{"formula": "α-cristobalite SiO2(101) with single silanols (one OH per surface Si) at 4.9 per nm²", "case": "reaction O-H* + TaCl5 → O-TaCl4* + HCl (first ligand exchange), 1.63 nm² surface cell", "xc": "r²SCAN+rVV10", "d(Ta-O) of the new bond, product [Å]": 1.83}